SevenNet-0 (machine-learned potential) gives Ca3LaFe4C4 (I4mm) ((100)-plane biaxial strain: -1.5%) (remark: without LO-TO splitting) a highest Γ-point phonon frequency of 477 cm⁻¹.

hybrid DFT (HSE06) predicts that CaAu2GeS4 (I222) has a theoretical lowest direct bandgap of 2.698 eV, a m_h* (harmonic average over directions) of 0.606 mₑ, a Voigt–Reuss–Hill shear modulus of 7.70 GPa, a Young's modulus (Voigt–Reuss–Hill average) of 19.79 GPa, a ν_VRH of 0.286 and a longitudinal sound speed in the polycrystalline material of 2.221 km/s.

hybrid DFT (HSE06) gives MgBeZn4Se2Te4 (Cm) a formation enthalpy of -0.74 eV atom⁻¹.

PBEsol+DMFT gives Ti2InN (P63/mmc) a largest persistent d-electron local moment in the paramagnet of 0.135 Bohr magnetons, an instantaneous d-shell moment (maximum over sites) of 1.562 Bohr magnetons and a quasiparticle mass renormalization of 1.212.